Crystal; Space group; Case; Theory; Remark; Result
2H-MoSe2; P63/mmc; C on Mo's site; r2SCAN+rVV10; -; "QTAIM charge of the C atom with the defect in the +1 charge state -0.55 e; QTAIM charge of the C atom with the defect in the -1 charge state -0.54 e; QTAIM charge of the C atom with the defect in the -2 charge state -0.54 e"
hexagonal cadmium sulphide; -; C atom occupying a S lattice site; r2SCAN+rVV10; this charge state isn't settled; QTAIM charge of the C atom with the defect in the +2 charge state -0.61 e
C-for-N substitution in a monoclinic HfO₂(010) stack with TiN(001) electrodes on both sides; -; site in the electrode's interface layer (interface 1), CN(Ti) = 5, 9.4×10¹³ cm⁻²; HSE06; one site in one model; Bader charge on C -1.84 e
clean InN(0001)-(2×2) surface with In adatoms; -; neutral C atom on N's site, 1.30 nm² supercell; r2SCAN+rVV10; "its electronic state is in doubt; the polar slab has an unscreened field"; Bader charge of the C atom (in the fourth atomic layer) -1.55 e
c-boron phosphide; -; C interstitial; r2SCAN; -; "QTAIM charge of the C atom with the defect in the +1 charge state -2.13 e; QTAIM charge of the C atom with the defect in the 0 charge state -2.46 e; QTAIM charge of the C atom with the defect in the -1 charge state -2.12 e"
tetragonal hafnia; -; C atom occupying an O lattice site; r2SCAN; -; "QTAIM charge of the C atom with the defect in the +6 charge state 2.35 e; QTAIM charge of the C atom with the defect in the -2 charge state -1.99 e"
tetragonal BTO; P4mm, No. 99; C atom occupying an O lattice site, 2c Wyckoff site, 2 Ti neighbors, mean distance 1.99 Å; r2SCAN; the perfect host is probably unstable at 0 K; "QTAIM charge of the C atom with the defect in the +4 charge state 1.15 e; QTAIM charge of the C atom with the defect in the 0 charge state -1.06 e; QTAIM charge of the C atom with the defect in the -1 charge state -1.33 e; QTAIM charge of the C atom with the defect in the -2 charge state -1.55 e"
ceria (cerium dioxide); Fm3̄m, No. 225; C interstitial; r2SCAN; this charge state isn't settled; "QTAIM charge of the C atom with the defect in the +4 charge state 2.26 e; QTAIM charge of the C atom with the defect in the +3 charge state 2.19 e; QTAIM charge of the C atom with the defect in the 0 charge state 0.67 e"
cuprite copper(I) oxide; -; C atom occupying a Cu lattice site; r2SCAN; -; QTAIM charge of the C atom with the defect in the +1 charge state 0.41 e
As2Se3; C2/m; interstitial C; r2SCAN+rVV10; -; "QTAIM charge of the C atom with the defect in the +2 charge state -0.65 e; QTAIM charge of the C atom with the defect in the -2 charge state -1.04 e"
alpha-calcium fluoride; -; C interstitial; r2SCAN; -; "QTAIM charge of the C atom with the defect in the +2 charge state 1.15 e; QTAIM charge of the C atom with the defect in the +1 charge state 0.51 e; QTAIM charge of the C atom with the defect in the 0 charge state -0.09 e; QTAIM charge of the C atom with the defect in the -1 charge state -0.73 e; QTAIM charge of the C atom with the defect in the -2 charge state -1.29 e; QTAIM charge of the C atom with the defect in the -3 charge state -1.77 e"
β-gallium(III) oxide; C2/m, No. 12; C atom occupying an O lattice site, Wyckoff position 4i, 3-fold coordinated by Ga, average bond length 1.87 Å; r2SCAN; -; "QTAIM charge of the C atom with the defect in the +4 charge state 1.27 e; QTAIM charge of the C atom with the defect in the +3 charge state 0.62 e; QTAIM charge of the C atom with the defect in the +2 charge state 0.27 e; QTAIM charge of the C atom with the defect in the +1 charge state -0.41 e; QTAIM charge of the C atom with the defect in the 0 charge state -0.81 e; QTAIM charge of the C atom with the defect in the -1 charge state -1.30 e"
wurtzite ZnO; P63mc; interstitial C; r2SCAN; -; "QTAIM charge of the C atom with the defect in the +4 charge state 2.28 e; QTAIM charge of the C atom with the defect in the +2 charge state 1.25 e; QTAIM charge of the C atom with the defect in the +1 charge state 0.56 e"
zinc-blende AlAs; F-43m; C on As's site; r2SCAN; -; QTAIM charge of the C atom with the defect in the -1 charge state -2.90 e
zinc-blende GeSi; F4̄3m, No. 216; C atom occupying a Si lattice site; r2SCAN; -; QTAIM charge of the C atom with the defect in the 0 charge state -1.19 e
clean GaN (112̄0) facet; -; neutral C atom on N's site, 1.14 nm² supercell; r2SCAN+rVV10; -; "Bader charge of the C atom (in the top atomic layer) -1.24 e; Bader charge of the C atom (in the second atomic layer) -1.49 e; Bader charge of the C atom (in the third atomic layer) -1.50 e; Bader charge of the C atom (in the fourth atomic layer) -1.50 e; Bader charge of the C atom (in the fifth atomic layer) -1.50 e"
C occupying one N lattice site in an orthorhombic-phase Hf₀.₅Zr₀.₅O₂ stack with TiN(111) top and bottom electrodes and excess O at an areal density of 5.6 nm⁻²; -; in the electrode, 1.1 Å from interface 1, coordinated by 6 Ti, 6.3×10¹³ cm⁻²; LAK; one site in one model; Bader charge on C -2.21 e
α-gallium nitride; -; C atom occupying a N lattice site; r2SCAN; -; "QTAIM charge of the C atom with the defect in the 0 charge state -1.50 e; QTAIM charge of the C atom with the defect in the -1 charge state -1.71 e"
zinc-blende gallium arsenide; -; C interstitial; r2SCAN; -; "QTAIM charge of the C atom with the defect in the +1 charge state -1.15 e; QTAIM charge of the C atom with the defect in the -1 charge state -1.23 e"
quartz-type germania; -; C atom occupying a Ge lattice site; r2SCAN; -; QTAIM charge of the C atom with the defect in the 0 charge state 2.22 e
ferroelectric LiTaO3; R3c; C on O's site; r2SCAN; -; "QTAIM charge of the C atom with the defect in the +4 charge state 1.18 e; QTAIM charge of the C atom with the defect in the -2 charge state -1.65 e"
tetragonal magnesium fluoride; -; C atom occupying a F lattice site; r2SCAN; this charge state isn't settled; QTAIM charge of the C atom with the defect in the -2 charge state -2.22 e
alpha-aluminum oxide; -; C atom occupying an O lattice site; r2SCAN; -; "QTAIM charge of the C atom with the defect in the +4 charge state 1.11 e; QTAIM charge of the C atom with the defect in the 0 charge state -1.74 e; QTAIM charge of the C atom with the defect in the -1 charge state -2.38 e; QTAIM charge of the C atom with the defect in the -2 charge state -3.04 e"
YAG (Y3Al5O12); Ia-3d; C on O's site; r2SCAN; this charge state isn't settled; "QTAIM charge of the C atom with the defect in the +4 charge state 1.01 e; QTAIM charge of the C atom with the defect in the +3 charge state 0.28 e; QTAIM charge of the C atom with the defect in the +2 charge state -0.57 e; QTAIM charge of the C atom with the defect in the +1 charge state -1.03 e; QTAIM charge of the C atom with the defect in the -1 charge state -2.08 e; QTAIM charge of the C atom with the defect in the -2 charge state -2.58 e"
CuAu-I AlAs₂Ga; -; C interstitial, ordered alloy; r2SCAN; -; "QTAIM charge of the C atom with the defect in the +1 charge state -1.73 e; QTAIM charge of the C atom with the defect in the 0 charge state -1.78 e; QTAIM charge of the C atom with the defect in the -1 charge state -2.00 e; QTAIM charge of the C atom with the defect in the -2 charge state -2.02 e"